DFT results

With r²SCAN, we obtain for BaTaVO6 in Pc a maximum electromechanical coupling coefficient k_t² of 16.7 %, a maximum longitudinal piezoelectric coefficient d33 of 36.0 pC/N, a highest longitudinal piezoelectric stress constant of 3.76 C/m², a maximum e31,f of 2.95 C/m², a largest g33 over all crystal orientations of 69.4 mV m/N and a (e31,f²/ε)_max of 22.5 GPa.